Simulation summary

When hexagonal CoN (No. 186) is calculated with HSE06, the DOS within ~0.2 eV of E_F is 0.383 states/eV per atom and the Fermi velocity averaged over the Fermi surface is 7.120 10⁵ m/s.
We ran PBEsol on orthorhombic PtCuPS₂ (No. 36) and found that its G_VRH is 52.05 GPa, its modulus of elasticity (Hill average) is 138.4 GPa, its ν_H is 0.330, its polycrystalline longitudinal elastic wave velocity v_l is 5.325 km/s, its transverse wave speed c_T in a polycrystalline solid is 2.683 km/s and its Debye temperature from elastic wave velocities is 353.7 K.
When trigonal VMnGaC (No. 164) is calculated with MACE-MPA-0 (machine-learned potential), the mean atomic volume is 11.5 Å³/atom.
We ran PET-MAD-S 1.6 (machine-learned potential) on cubic NbPtCu₄ (No. 216) and found that its lowest Γ-point phonon frequency excluding acoustic modes (imaginary reported as negative) is 91.26 cm-1.